First-principles data

formula, symmetry, functional, result
Ga4Al2O9, P-3c1, r²SCAN, bulk modulus 242 GPa
CsPbIBr2, P4/mbm, r2SCAN shifted to the HSE06 gap + SOC, refractive index at 589 nm (across c) 2.30; refractive index at 589 nm (along c) 2.95
C12H8N4O14Pr2, C2/c, r2SCAN+rVV10, mean electron effective mass 11.00 electron masses
Ta2WGe6, C222, r²SCAN, volume 15.7 Å³ per atom